At the GGA-PBEsol level, tetragonal Ti<sub>3</sub>AuAl<sub>2</sub> in P4/mmm, #123 shows a density of states within about 0.2 eV of the Fermi energy of 0.928 states/eV per atom, a G<sub>Hill</sub> of 64.55 GPa, a Hill Young's modulus E<sub>H</sub> of 166.5 GPa, a second-order elastic constant C<sub>11</sub> of 183.3 GPa, a second-order elastic constant C<sub>12</sub> of 98.71 GPa and a second-order elastic constant C<sub>13</sub> of 108.9 GPa.
At the MN15-L level, orthorhombic AuCu<sub>2</sub>Zn in Pmmm, #47 (remark: doubtful: the average over energy may be far from the value at the Fermi level itself, and can even change the other way) shows a density of states within about 0.2 eV of the Fermi energy of 0.277 states/eV per atom.